Q: What does r²SCAN+rVV10 give for an α-In2Se3-type monolayer of Al2Se3 at the transition state of uniform reversal with its dipole like the polar form's (polar form with fourfold metal below and sixfold above, applied vertical field D/ε0, positive upward, atoms fixed) (remark: not checked against measurements)?
A: The energy relative to its polar form at 2 V/nm is 118.95 meV per 5-atom cell.